Calculated properties

Task: estimate the r²SCAN on HSE06 geometries result for C on O's site next to interstitial H in HfO2 [Pca21] (charge 0, spin 1/2, on the O site with 3 Hf at a mean 2.10 Å, about C1 symmetry, nucleus: Hf with 6 O at 2.04 to 2.22 Å, 1 C at 2.29 Å and 1 H at 2.47 Å, 2.29 Å from the atom with the most spin) (remark: this charge is never the stable one; the electron may be partly the host's own).
Answer: net spin on the atom (in its Voronoi cell) 0.067 electrons